{"compound": "Cu3NiTe4", "space_group": "P-43m", "system": "Se substituting for Te, 1 in 16", "method": "r²SCAN+SOC", "remark": "doubtful: it includes the strain energy of another functional's geometry", "energy of substitution [eV]": -0.3}